DFT results

| compound | symmetry | system | theory | remark | result |
|---|---|---|---|---|---|
| Ag | Fm-3m | free-standing 1.9 nm thick (111) film, 8 atomic layers, 300 K, current along [10-1] | PBEsol + non-self-consistent spin-orbit coupling on rescaled r2SCAN geometries | not checked against measurements | conductance per unit width in the ballistic limit 22.4 G₀/nm; conductance per unit cross-section in the ballistic limit 0.926 ×10¹⁵ S/m²; ratio of ballistic conductance per cross-sectional area to that of the bulk 1.00; σ/σ_bulk (same constant τ) 0.947 |
| CuAl2 | I4/mcm | free-standing 3.96 nm thick (110) film, 37 atomic layers, both faces Al-terminated and cut 1.35 Å above the next Al layer, 300 K, current along [001] | RPBE on rescaled r2SCAN geometries | not checked against measurements | Sharvin conductance per unit width with EF shifted by -0.2 eV 42.7 G₀/nm; Sharvin conductance per unit width with EF shifted by -0.1 eV 43.6 G₀/nm; Sharvin conductance per unit width with EF shifted by +0.1 eV 45.2 G₀/nm; Sharvin conductance per unit width with EF shifted by +0.2 eV 44.7 G₀/nm |
| cubic PtAl | P213, No. 198 | freestanding (100) thin film (t = 2.19 nm), thickness: 18 atomic layers, termination on both faces: Al/Pt cut 0.92 Å above the next Al/Pt layer, temperature: 300 K, current direction: more conductive in-plane <100> | RPBE on rescaled r2SCAN geometries | not checked against measurements | Sharvin conductance per unit width with EF shifted by -0.2 eV 7.93 G₀/nm; Sharvin conductance per unit width with EF shifted by -0.1 eV 7.10 G₀/nm; Sharvin conductance per unit width with EF shifted by +0.1 eV 5.39 G₀/nm; Sharvin conductance per unit width with EF shifted by +0.2 eV 6.26 G₀/nm |
| tetragonal MoSi2 | I4/mmm, No. 139 | freestanding (110) thin film (t = 1.81 nm), 8-layer slab at 300 K, current in the [1-1-1] direction | RPBE on rescaled r2SCAN geometries | not checked against measurements | Sharvin conductance per unit width with EF shifted by -0.2 eV 5.71 G₀/nm; Sharvin conductance per unit width with EF shifted by -0.1 eV 4.77 G₀/nm; Sharvin conductance per unit width with EF shifted by +0.1 eV 7.12 G₀/nm; Sharvin conductance per unit width with EF shifted by +0.2 eV 6.99 G₀/nm |
| hexagonal TaN | P-6m2, No. 187 | freestanding (11-20) thin film (t = 0.73 nm), 5-layer slab at 300 K, current in the [0001] direction | DFT-r2SCAN | not checked against measurements; magnetic here, unlike the bulk, perhaps spuriously; functionals differ widely on its moments; very sensitive to the Fermi level | conductance per unit width in the ballistic limit 4.88 G₀/nm; conductance per unit cross-section in the ballistic limit 0.515 ×10¹⁵ S/m²; ratio of ballistic conductance per cross-sectional area to that of the bulk 21.8; σ/σ_bulk (same constant τ) 23.3; percentage of ballistic conductance from the spin channel that dominates transport 50 % |
| cubic Ir | Fm-3m, No. 225 | freestanding (111) thin film (t = 3.11 nm), 14-layer slab at 300 K, current in the [1-21] direction | DFT-r2SCAN | not checked against measurements | conductance per unit width in the ballistic limit 68.0 G₀/nm; conductance per unit cross-section in the ballistic limit 1.69 ×10¹⁵ S/m²; ratio of ballistic conductance per cross-sectional area to that of the bulk 0.852; σ/σ_bulk (same constant τ) 0.743 |
| cubic Mo | Im-3m, No. 229 | freestanding (110) thin film (t = 2.9 nm), 13-layer slab at 300 K, current in the [1-1-1] direction | PBEsol on rescaled r2SCAN geometries | not checked against measurements | Sharvin conductance per unit width with EF shifted by -0.2 eV 46.0 G₀/nm; Sharvin conductance per unit width with EF shifted by -0.1 eV 47.7 G₀/nm; Sharvin conductance per unit width with EF shifted by +0.1 eV 52.2 G₀/nm; Sharvin conductance per unit width with EF shifted by +0.2 eV 56.4 G₀/nm |
| cubic W | Im-3m, No. 229 | freestanding (110) thin film (t = 0.45 nm), 2-layer slab at 300 K, current in the [001] direction | PBEsol on rescaled r2SCAN geometries | not checked against measurements | Sharvin conductance per unit width with EF shifted by -0.2 eV 8.55 G₀/nm; Sharvin conductance per unit width with EF shifted by -0.1 eV 9.31 G₀/nm; Sharvin conductance per unit width with EF shifted by +0.1 eV 10.2 G₀/nm; Sharvin conductance per unit width with EF shifted by +0.2 eV 9.56 G₀/nm |
| cubic NiSi2 | Fm-3m, No. 225 | freestanding (110) thin film (t = 0.76 nm), 4-layer slab at 300 K, current in the [001] direction | RPBE on rescaled r2SCAN geometries | not checked against measurements | conductance per unit width in the ballistic limit 5.46 G₀/nm; conductance per unit cross-section in the ballistic limit 0.547 ×10¹⁵ S/m²; ratio of ballistic conductance per cross-sectional area to that of the bulk 0.961; σ/σ_bulk (same constant τ) 0.727 |
| tetragonal NbAs | I41md, No. 109 | freestanding (001) thin film (t = 0.59 nm), non-symmetric slab, 4 layers of atoms, niobium-terminated upper face decorated with ordered chlorine adatoms (8.3 nm⁻²), at 300 K, current parallel to the less resistive <100> axis in the film plane | DFT-r2SCAN | not checked against measurements | conductance per unit width in the ballistic limit 5.30 G₀/nm; conductance per unit cross-section in the ballistic limit 0.698 ×10¹⁵ S/m²; ratio of ballistic conductance per cross-sectional area to that of the bulk 13.8; σ/σ_bulk (same constant τ) 10.5 |
| CoSi2 | Fm-3m | free-standing 1.84 nm thick (111) film, 18 atomic layers, both faces Si-terminated and cut 0.77 Å above the next Co layer, with 8.2 F atoms/nm² adsorbed in an ordered layer on the top face, 300 K, current along [1-21] | PBEsol on rescaled r2SCAN geometries | not checked against measurements; partly reconstructed from the ideal cut | conductance per unit width in the ballistic limit 16.6 G₀/nm; conductance per unit cross-section in the ballistic limit 0.697 ×10¹⁵ S/m²; ratio of ballistic conductance per cross-sectional area to that of the bulk 0.851; σ/σ_bulk (same constant τ) 0.709; ballistic conductance normalised by that of the bare film for the same transport direction 0.860 |
| Ta | Im-3m | free-standing 0.66 nm thick (100) film, 4 atomic layers, 300 K, current along [001] | PBEsol on rescaled r2SCAN geometries | not checked against measurements | Sharvin conductance per unit width with EF shifted by -0.2 eV 9.07 G₀/nm; Sharvin conductance per unit width with EF shifted by -0.1 eV 8.53 G₀/nm; Sharvin conductance per unit width with EF shifted by +0.1 eV 7.96 G₀/nm; Sharvin conductance per unit width with EF shifted by +0.2 eV 10.1 G₀/nm |